| formula | case | method | remark | overall free-energy barrier ΔG‡ (80 °C, largest climb from the reactants or any earlier minimum) [kJ/mol] | log10(k_Eyring/s⁻¹) per bond at 80 °C with 1 mol/L etchant |
|---|---|---|---|---|---|
| Si–Si scission by HF(aq) in SiH₃-SiH₃ (Si cluster model) | 1 extra explicit H2O, 1 M etchant, direct path, no adduct | ωB97M-V/SMD//B3LYP-D4 | this method missed its lab check; the change with temperature is unreliable; a structure keeps a stray imaginary mode | 152.8 | -9.7 |
| the aqueous oxidation of the Si-C bond of Si(OSiH3)(OH)2-CH3 (a cluster model of a low-k organosilicate) by peracetic acid | 3 further explicit waters, etchant at 1 mol/L, multistep oxidation | ωB97M-V/SMD//B3LYP-D4 | this method missed its lab check; the change with temperature is unreliable; B3LYP-D4 and ωB97M-V disagree, so the saddle may be misplaced; probably too high, as this functional overestimates saddles with a long O-O bond | 172.3 | -12.6 |